Simulation summary

Calculations on a neutral lanthanum-on-aluminum antisite defect (4-fold site) in LaGaAl$_3$ (space group No. 107) (simulation box of 45 atoms) with DFT-PBEsol yield an electronic DOS in a window of about ±0.4 eV centered on the Fermi energy of 0.475 states/eV per atom.